First-principles data

cerium silver sulfide Ce2AgS4 in Fdd2; r2SCAN; states at the Fermi level: 1.06 per eV per atom
Pd-Au-Zn compound PdAu3Zn4 in Pmma; r2SCAN; states at the Fermi level: 0.26 per eV per atom
half-Heusler GdPtBi; r2SCAN+rVV10; states at the Fermi level: 0.009 per eV per atom
W3Si4 in I4/mmm; r2SCAN; states at the Fermi level: 0.15 per eV per atom
Sn4Bi2P in R-3m; r2SCAN+rVV10; states at the Fermi level: 0.36 per eV per atom
La-In-Sn compound La12InSn3 in P4/mmm; r2SCAN; states at the Fermi level: 1.16 per eV per atom
iron nickel antimonide Fe4Ni15Sb in P4/mmm; r2SCAN; states at the Fermi level: 0.58 per eV per atom
Y2ZrRhPt2Zn3 in Amm2; r2SCAN; states at the Fermi level: 0.61 per eV per atom
Pd-Pt-Cu compound Pd2Pt6Cu in P-6m2; r2SCAN; states at the Fermi level: 1.12 per eV per atom
rubidium cadmium gallium antimonide Rb2CdGaSb2 in Ibam; r2SCAN+rVV10; states at the Fermi level: 0.11 per eV per atom
holmium nickel arsenide Ho2NiAs2 in P63/mmc; r2SCAN; states at the Fermi level: 0.22 per eV per atom
Ba-Pd-Sn compound Ba2PdSn6 in P-3m1; r2SCAN; states at the Fermi level: 0.36 per eV per atom
Zr-Ti-Cu-Zn compound ZrTi2Cu2Zn2 in C2/m; r2SCAN; states at the Fermi level: 0.60 per eV per atom
Zr-Rh-Au compound ZrRh2Au in P4/mmm; r2SCAN; states at the Fermi level: 0.72 per eV per atom
Sr-Mg-Cu compound Sr3Mg2Cu4 in C2/m; r2SCAN; states at the Fermi level: 0.50 per eV per atom
Ti2FeRu4RhB2 in P2/m; r2SCAN; states at the Fermi level: 0.38 per eV per atom
Pd-Zr-Ga compound Pd2ZrGa in Pmmn; r2SCAN; states at the Fermi level: 0.64 per eV per atom
V-Mo-Ru compound V2MoRu in Fm-3m; r2SCAN; states at the Fermi level: 0.34 per eV per atom
La-Pd-Au compound La3Pd2Au in R-3c; r2SCAN; states at the Fermi level: 0.88 per eV per atom
Zr-Cu-Au-Zn compound ZrCuAu2Zn2 in P-3m1; r2SCAN; states at the Fermi level: 0.57 per eV per atom
NaGe6As6 in C2/m; r2SCAN; states at the Fermi level: 0.32 per eV per atom
rhodium platinum boride RhPt7B3 in Cm; r2SCAN; states at the Fermi level: 0.45 per eV per atom
L12 Ni3Ge; r2SCAN; states at the Fermi level: 0.53 per eV per atom
La-Co-Ga compound LaCo2Ga in Pmma; r2SCAN; states at the Fermi level: 0.82 per eV per atom
Nd-Pd-Sn compound NdPdSn in Pnma; r2SCAN; states at the Fermi level: 0.62 per eV per atom
Sc-Mg-Ga compound ScMg2Ga3 in P4/mmm; r2SCAN; states at the Fermi level: 0.36 per eV per atom
Ir-In compound IrIn5 in I4/mcm; r2SCAN; states at the Fermi level: 0.39 per eV per atom
barium mercury fluoride Ba2HgF8 in Immm; r2SCAN; states at the Fermi level: 0.56 per eV per atom
lutetium cobalt silicide Lu2Co3Si5 in C2/c; r2SCAN; states at the Fermi level: 0.35 per eV per atom
scandium cobalt indium germanide Sc3CoIn3Ge2 in P-62m; r2SCAN; states at the Fermi level: 0.30 per eV per atom
hafnium niobium ruthenium boride HfNb2Ru5B2 in Cmmm; r2SCAN; states at the Fermi level: 0.23 per eV per atom
La2Ir2AsPO2 in P4mm; r2SCAN; states at the Fermi level: 0.28 per eV per atom